| crystal | system | functional | remark | result |
|---|---|---|---|---|
| N/Mo(211) with 12.4 N atoms nm⁻² adsorbed on the originally clean surface | reaction NH3(g) → N(surface) + 3/2 H2(g), 0.97 nm² cell | r2SCAN+rVV10 | this method missed its lab check; a rebuilt layer, which a real surface needn't reach; r2SCAN+rVV10's magnetism here may be an artefact | coverage-averaged reaction energy, 0 → this coverage -0.60 eV |
| B-Ta$_{2}$O$_{5}$ | Br substitutional on O, on the 4e site with 2 Ta neighbours at a mean 1.91 Å | r2SCAN with HSE06 band edges | this method missed its lab check on levels | zero-phonon transition energy for electron capture by the q = +2 defect 3.90 eV; Franck–Condon shift for electron capture at charge +2 0.83 eV; average phonon energy for electron capture in charge state +2 54 meV; lower-bound estimate of the Huang–Rhys parameter S for electron trapping in charge state +2 15.5; classical barrier for nonradiative electron capture in the +2 charge state 2.82 eV; emission bandwidth at 300 K for electron capture by a center of charge +2 0.56 eV |
| Ru at the coherently matched interface of an h-BN bilayer with Cu(111) | one solute atom per 0.66 nm², matched at 1:1 surface cells, rotated by 0°, BN strained by 0.7% and 0.7% | r2SCAN+rVV10 | the same calculation in r2SCAN missed its lab check; an idealized interface, with no sites tried inside the BN; includes a transfer of charge that parted faces wouldn't have | solute-induced change in the work of separation per solute atom in the Rice-Wang model, solute on the BN side after fracture (negative = embrittling) 4.53 eV; ΔW$_{sep}$ (solute on the BN fracture surface) 1.10 J/m² |
| Rh(CH$_{2}$CHCH$_{2}$)(CO)$_{2}$ + SiCl(CH$_{3}$)$_{3}$ → RhCl(CO)$_{2}$ + Si(CH$_{2}$CHCH$_{2}$)(CH$_{3}$)$_{3}$ (gas-phase ligand exchange) | - | r2SCAN-D4//ωB97X-D3(BJ) | not checked against measurements | ΔH$_{rxn}$ at 298 K 140.3 kJ/mol |
| a-Ga-Zn-O (cation ratio Ga:Zn = 1:2) | Zn atom (bonded to 4 O; 3.60 Å from the defect) at interstitial H (charge +1; as a hydroxyl; nearest metals Zn at 2.5 Å, Ga at 2.5 Å, Zn at 2.6 Å, Zn at 2.9 Å and Zn at 3.1 Å) | DFT (r2SCAN) | not checked against measurements; a learned potential made the glass; without the cell's charged background, about 0.2 eV higher per unit of positive charge; with the core hole its sign may differ | initial-state Zn 1s core-level shift (CLS) from the mean Zn binding energy in the defect-free film -0.34 eV; initial-state Zn 1s core-level binding energy shift relative to the same atom in the defect-free structure 0.09 eV |
| amorphous In2O3 (in cells of 150 atoms) | - | DFT (r2SCAN) | a learned potential made the glass | P(CN = 5) for In 38 %; P(CN = 6) for In 59 %; P(CN = 7) for In 3 % |
| wurtzite AlN | defect pair of a Ti substitutional on Al and an Y substitutional on Al, in its lowest form at each charge | DFT (r2SCAN) | not checked against measurements | ΔV$_{rel}$ (q = +1, E$_{F}$ = E$_{V}$) 15.4 Å3; relaxation volume of the defect with charge +1, electron chemical potential at the CBM 22.1 Å3; strain derivative of the defect formation energy, dE_f/dε, for biaxial tension in the (001) plane, q = +1, E$_{F}$ at the VBM -286 meV/%; strain derivative of the defect formation energy for uniaxial stress along [100] (tensile strain positive), charge state +1, E$_{F}$ at the VBM, minimum over defect orientations -105 meV/%; max. dE_f/dε over orientations (uniaxial stress ∥ [100], tensile ε > 0, q = +1, E$_{F}$ = E$_{VBM}$) -96 meV/% |
| wet-etch step in which H$_{3}$PO$_{4}$ in water breaks the Ga-P bond of the GaP cluster model Ga(OH)$_{2}$(H$_{2}$O)-PH$_{2}$ | 2 further explicit waters, etchant at 1 mol/L, a path on which the metal first binds the new group | ωB97M-V/C-PCM//B3LYP-D4 | this method missed its lab check; in ωB97M-V/SMD it lies below a neighboring minimum, so is no barrier from that side; includes the metal's uptake of water; the metal may hold too few waters | free energy of the third transition state (Ga-P bond breaking) with respect to the isolated reactants at 25 °C -26.7 kJ/mol |
| Rh(hfac)(CO)2 adsorbed on Rh(111) precovered with 4.5 C2H5 per nm² | 1.57 nm² cell, hfac: hexafluoroacetylacetonate | r2SCAN+rVV10//rev-vdW-DF2 | the same calculation in rev-vdW-DF2 missed its lab check on clean surfaces; the slab's lower magnetic state isn't used | chemisorption or physisorption energy (negative if bound) -2.95 eV; shift in adsorption energy vs. the clean surface (positive if weaker) 1.31 eV |
| amorphous Ga-Zn oxide (Ga:Zn = 1:1) | O atom (bonded to 1 Ga and 2 Zn; 3.77 Å from the defect) at interstitial H (charge -1; as H on metal; nearest metals Zn at 1.6 Å, Zn at 2.0 Å, Zn at 3.2 Å, Ga at 3.2 Å and Zn at 3.5 Å) | HSE06 on r2SCAN geometries | such values missed their lab check; a learned potential made the glass; usually not the lowest form at this charge | ¹⁷O C_Q 4.34 MHz |
| cubic CdTe | Zr substitutional on Cd | r2SCAN+rVV10 | - | closest zirconium–tellurium distance, charge state +1 2.84 angstrom; Δr(Zr) from the lattice site, q = +1 0.08 angstrom; closest zirconium–tellurium distance, charge state 0 2.86 angstrom; Δr(Zr) from the lattice site, q = 0 0.05 angstrom |
| In-Ga-Zn oxide (amorphous, 10:1:1 metal atomic ratio) | O atom (neighbours In at 2.05 Å (which has 6 O), In at 2.10 Å (5 O), In at 2.10 Å (5 O); 2.07 Å from the defect) at an O vacancy (charge +2; the missing O was bonded to 3 In; nearest metals In at 1.8 Å, In at 2.4 Å, In at 2.5 Å, In at 3.2 Å and In at 3.3 Å), 1 eV broadening, energy scale calibrated to ZnO's measured peak | LAK with a full core hole on r2SCAN geometries | such values missed their lab check; a learned potential made the glass | energy position of peak 5 of 6 in the O K-edge X-ray absorption near-edge structure 542.6 eV; energy position of peak 6 of 6 in the O K-edge X-ray absorption near-edge structure 545.9 eV |